DFT results

DFT (LDA) predicts that Mo2S2TeSe in R3m (1 + 1 superlattice) has a single-crystal elastic constant C33 of 59.65 GPa, a single-crystal elastic constant C44 of 19.91 GPa and a ν_VRH of 0.232.
DFT-r2SCAN gives hexagonal Br3Cs2I3V2 in P-6m2, no. 187 (m/n superlattice, m = 1, n = 1) a V/N of 37.4 Å3/atom.
DFT-PBEsol gives trigonal cadmium mercury selenide (CdHgSe2) in P3m1, no. 156 (m/n superlattice, m = 1, n = 1) a V/N of 28.6 Å3/atom.
PET-MAD-S 1.6 (machine-learned potential) predicts that orthorhombic GeSi3Ta2Ti2 in Pmmm, no. 47 (m/n superlattice, m = 1, n = 1) has a bulk modulus B0 of 144 GPa.
DFT-PBE predicts that orthorhombic K2PtSSe in Pmmm, no. 47 (m/n superlattice, m = 1, n = 1) has a directionally averaged hole effective mass (harmonic mean) of 1.591 mₑ.
DFT-PBE predicts that tetragonal sodium silver chloride (NaAgCl2) in P4/mmm, no. 123 (m/n superlattice, m = 1, n = 1) (remark: doubtful: it includes the strain energy of another functional's geometry) has an E_form of -1.34 eV atom⁻¹.
PET-OMat-S (machine-learned potential) gives CoPdSbAs in Pmm2 a V/N of 17.5 Å3/atom.
DFT-PBEsol gives tetragonal FePdPt2 intermetallic in P4/mmm, no. 123 a density of states within about 0.4 eV of the Fermi energy of 1.087 states/eV per atom, a spin polarization near the Fermi level of -41.47 % and a highest spin moment of any atom of 3.160 Bohr magnetons.
PBEsol+D3(BJ) predicts that monoclinic indium gallium aluminum arsenide (InGa2AlAs4) in Pm, no. 6 has a directionally averaged hole effective mass (harmonic mean) of 0.077 mₑ.
DFT-PBE predicts that In2GaAlSb2As2 in P1 (2 + 2 superlattice) has a ρ_calc of 5.026 g/cm^3, a mean nearest-neighbour (NN) spacing of 2.603 Å, a lattice constant a of 7.200 Å, a length of lattice vector b of 7.540 Å, a lattice constant c of 8.760 Å and a mean interatomic distance between arsenic and its 4 nearest neighbouring atoms of 2.605 Å.
SevenNet-0 (machine-learned potential) predicts that cubic Be4CuCd intermetallic in F-43m, no. 216 has a V/N of 10.5 Å3/atom.
DFT-PBE predicts that In2AlGaP4 in Pc (2 + 2 superlattice) has a ρ_calc of 3.967 g/cm^3, a mean nearest-neighbour (NN) spacing of 2.429 Å, a lattice constant a of 7.031 Å, a length of lattice vector b of 8.104 Å, a lattice constant c of 7.013 Å and an angle between the a and c axes of the conventional cell of 109.4 deg.
HSE06@PBE predicts that a two-dimensional crystal of molybdenum selenide (MoSe2) has an ionisation energy of 5.44 eV.
DFT-PBE predicts that IrNiCu2 in P3m1 has an E_form of 0.07 eV atom⁻¹.
PET-OMat-S (machine-learned potential) predicts that rhombohedral AsB4N2P in R3m, no. 160 (m/n superlattice, m = 1, n = 1) has an E_form of -0.08 eV atom⁻¹.
DFT (LDA) predicts that a sheet of InTe has an electron affinity of 3.82 eV.
DFT (LDA) gives monoclinic CdPb3Se2Te2 in Cm, no. 8 (m/n superlattice, m = 1, n = 1) a V/N of 28.1 Å3/atom.
PBE+D3(BJ) gives a sheet of TaSTe (two layers, parallel, S over Ta) (remark: doubtful) a workfunction of 4.15 eV.
HSE06@PBE predicts that a two-dimensional crystal of BiSbSnTe4 (untwisted bilayer, Te over a subsurface Te site of the other layer) (remark: doubtful) has an electron affinity of 4.18 eV.
HSE06@PBE gives a sheet of InGaSSe (remark: doubtful) an ionisation energy of 6.40 eV.
r2SCAN+D3(BJ)-ATM gives a two-dimensional crystal of SeTe2Y2 an ionisation energy of 6.16 eV.
r2SCAN+D3(BJ) predicts that In3GaTe2S2 in P3m1 has a ρ_calc of 5.126 g/cm^3, a mean nearest-neighbour (NN) spacing of 2.637 Å, a lattice constant a of 4.034 Å, a lattice constant c of 16.86 Å and a mean interatomic distance between tellurium and its 3 nearest neighbouring atoms of 2.717 Å.
DFT-PBE predicts that cubic strontium manganese tungsten oxide (Sr2MnWO6) in Fm-3m, no. 225 has a total magnetic moment per atom of 0.33 μB per atom.
DFT-r2SCAN predicts that CuAu-ordered Ga2AsP in P-4m2 (1 + 1 superlattice) has a polycrystalline shear modulus in the Voigt-Reuss-Hill approximation of 51.38 GPa, an E_VRH of 127.5 GPa, a ν_VRH of 0.241, a Vickers hardness (empirical model) of 7.758 GPa, a longitudinal sound speed in the polycrystalline material of 5.661 km s⁻¹ and a polycrystalline transverse sound velocity of 3.307 km s⁻¹.
GW (G₀W₀@PBEsol) gives anatase-type O2Zr a calculated band gap of 5.66 eV. Experiment gives O2Zr (monoclinic, P21/c) a band gap of 5.83 eV (direct).
HSE06@PBE gives In2AlGaN4 in I-4 (3 + 3 superlattice) a calculated band gap of 1.79 eV.
r2SCAN+rVV10 predicts that a two-dimensional crystal of IPPbSr (parallel bilayer, Pb-on-Sr stacking) (remark: doubtful: the k-points may have missed a band edge, or a crossing of bands) has an electron affinity of 6.28 eV.
DFT-PBEsol predicts that tetragonal Al4AsBi2Sb in P-4m2, no. 115 (m/n superlattice, m = 3, n = 3) has a V/N of 28.8 Å3/atom.
PET-OMAD-S (machine-learned potential) predicts that monoclinic NbPS2SbTa in Pm, no. 6 (m/n superlattice, m = 2, n = 2) has a bulk modulus B0 of 90 GPa.
PBE+D3(BJ) predicts that a two-dimensional crystal of Sc2SeTe2 (parallel bilayer, Te-on-Sc stacking) has a calculated band gap of 0.44 eV.
r2SCAN+rVV10 gives orthorhombic FePtPdNi intermetallic in Pmmm, no. 47 a density of states within about 0.4 eV of the Fermi energy of 0.629 states/eV per atom, a spin polarization near the Fermi level of -58.36 % and a highest spin moment of any atom of 3.496 Bohr magnetons.
DFT (LDA) gives a two-dimensional crystal of platinum selenide (PtSe2) (untwisted bilayer, Se over a subsurface Se site of the other layer) an ionisation energy of 5.02 eV.